SOGGA11 predicts that orthorhombic tantalum vanadium boride (Ta4VB6) in Cmmm, no. 65 has a theoretical energy gap of 0.0 eV.